First-principles data

Q: What does r²SCAN+rVV10 give for MnSb₂Se₅ [P2₁/m, no. 11]?
A: The crystallographic density D_x is 5.58 g cm⁻³, the energy relative to competing phases is 41 meV atom⁻¹, the cohesion energy is 3.22 eV per atom and the density of states at the Fermi level is 0.16 per eV per atom.

Task: estimate the r²SCAN+rVV10 result for Rb₂ZnCr₂Se₄ [P4₂/nnm, no. 134].
Answer: bulk elastic modulus 25 GPa

Q: What does HSE06 give for LiZn₂ScS₄ [P3m1, no. 156]?
A: The calculated bandgap energy is 2.65 eV.

Task: estimate the r²SCAN result for Mn₇C [Cmmm, no. 65].
Answer: ΔH_f -0.03 eV per atom

Task: estimate the r²SCAN result for Hf₂Ti₃Co₂Pd₁₃ [P4/mmm, no. 123].
Answer: ΔH_f -0.66 eV per atom

Task: estimate the r²SCAN result for InGeSi [Cmcm, no. 63].
Answer: crystallographic density D_x 5.14 g cm⁻³, cohesion energy 3.62 eV per atom and density of states at the Fermi level 0.18 per eV per atom

Q: What does r²SCAN+rVV10 give for calcium zirconium selenide (CaZrSe₃) [Cmcm, no. 63]?
A: The total magnetic moment per atom is 0.00 μB per atom.

Q: What does r²SCAN+rVV10 give for the (101) face of In₂GePo [I4̄2d, no. 122]?
A: The surface energy σ is 0.62 J m⁻².

Q: What does r²SCAN give for the (111) face of MgCuAs [Pnma, no. 62]?
A: The surface energy σ is 0.80 J m⁻².

Task: estimate the r²SCAN result for the (111) face of Mn₂Co₄SbAs [P4/mmm, no. 123].
Answer: vacuum work function 4.19 eV

Q: What does r²SCAN+rVV10 give for HfSiF₈ [Pnma, no. 62]?
A: The mean atomic volume is 11.1 Å³ per atom.

Q: What does r²SCAN give for Pd₃S₄ [Fd3̄m, no. 227]?
A: The modulus of rigidity is 28 GPa and the modulus of elasticity is 79 GPa.

Task: estimate the r²SCAN+rVV10 result for BaSrAg2Bi2 [Pnnm].
Answer: total magnetic moment per atom 0.00 μB per atom

Q: What does r²SCAN+U give for VAsO4 [Pnma]?
A: The modulus of rigidity is 56 GPa and the modulus of elasticity is 141 GPa.

Task: estimate the PBEsol result for LiV₂O₄ [Fd3̄m, no. 227].
Answer: ΔH_f -2.39 eV per atom

Q: What does r²SCAN give for TaMoCrC [P4/nmm, no. 129]?
A: The ΔH_f is -0.31 eV per atom.

Q: What does r²SCAN give for AlTi₃N₅ [I4̄m2, no. 119]?
A: The ΔH_f is -1.50 eV per atom.

Task: estimate the PBEsol+DMFT at 600 K with a fixed double counting, paramagnetic result for La₅CoGa₂ [Pbam, no. 55].
Answer: DMFT-calculated electronic gap of the paramagnet 0.0 eV, DMFT quasiparticle mass enhancement m*/m_b 1.03, DMFT-calculated electronic heat capacity coefficient per f.u. 13.4 mJ/(mol K²), instantaneous local moment (DFT+DMFT) 1.42 μ_B and long-lived local magnetic moment (DMFT) 0.09 μ_B

Q: What does r²SCAN give for the (10-13) surface of ScOs2BC2 [P63/mmc]?
A: The surface energy σ is 2.15 J m⁻².

Task: estimate the PBEsol+DMFT at 600 K with a fixed double counting result for FePd2 [I4/mmm].
Answer: smaller of the magnetic-ion shares of the valence and conduction band edge states in DMFT, taken as 0 when no gap exists or a wide band sets it 0.00 % and mean persistent Fe moment (DMFT) 2.89 μ_B

Task: estimate the HSE06 result for beryllium fluoride (BeF₂) [I4̄2d, no. 122].
Answer: calculated bandgap energy 10.72 eV

Task: estimate the r²SCAN+rVV10 result for Ti₃Te₇ [P2₁/m, no. 11].
Answer: total magnetic moment per atom 0.00 μB per atom

Task: estimate the r²SCAN+U result for Mn₂VO₄ [Cm, no. 8].
Answer: ΔH_f -2.17 eV per atom

Q: What does r²SCAN+U+rVV10 give for MgCo₂Si₄O₁₀F₂ [P1, no. 1]?
A: The ΔH_f is -2.82 eV per atom.